Computed values

Task: estimate the HSE06 result for C on Si's site next to interstitial N in diamond cubic Si (Fd-3m) (charge 0, spin 1/2, about C1 symmetry, nucleus: Si with 4 Si at 2.36 to 2.44 Å, 5.74 Å from the atom with the most spin) (remark: the isotropic part lacks core polarization).
Answer: smallest-magnitude principal value of the ²⁹Si hyperfine tensor -60.2 MHz, ²⁹Si hyperfine parameter A_2 (principal values ordered by magnitude) -60.8 MHz and largest-magnitude principal value of the ²⁹Si hyperfine tensor -75.4 MHz

Q: What does HSE06 give for the (Vac_{Si}–Vac_{C}) defect complex in 4H-SiC (P6₃mc) (4H polytype, charge 0, spin 1, on the hexagonal site of Si and the quasi-cubic site of C, about Cs symmetry, nucleus: Si with 4 C at 1.83 to 1.90 Å, 1.83 Å from the atom with the most spin) (remark: the ground state is unsure; the isotropic part lacks core polarization)?
A: The smallest-magnitude principal value of the ²⁹Si hyperfine tensor is 10.2 MHz, the ²⁹Si hyperfine parameter A_2 (principal values ordered by magnitude) is 11.3 MHz and the largest-magnitude principal value of the ²⁹Si hyperfine tensor is 12.3 MHz.